Calculated properties

HSE06 + transition-state theory with a kT/h prefactor predicts that a Si dangling bond back-bonded to three O atoms near the Si(001)/SiO2 interface, model 2 (2.6 Å into the amorphous SiO2 from interface 1, total charge 0, reaction: Si• + H2 → Si-H + H) (remark: one path at one site in one model; the reactants have a lower arrangement; this method missed its lab check) has a log10 of the zero-point-corrected forward rate per second (at 125 °C) of 9.3 and a log10 of the zero-point-corrected forward rate per second (at 400 °C) of 11.0.

r2SCAN+rVV10 + transition-state theory with a kT/h prefactor predicts that a regular C-C bond near the interface of SiO2 on the polar faces of 4H-SiC (model 4) (1.1 Å into the 4H-SiC from interface 1, the Si face, (0001), of 4H-SiC against SiO2, total charge 0, reaction: C-C + NH3 → C-NH2 + H-C) (remark: one path at one site in one model; not checked against measurements) has a log10 of the zero-point-corrected forward rate per second (at 125 °C) of -26.8, a log10 of the zero-point-corrected forward rate per second (at 400 °C) of -10.3, a log10 of the zero-point-corrected reverse rate per second (at 125 °C) of -10.2 and a log10 of the zero-point-corrected reverse rate per second (at 400 °C) of -0.5.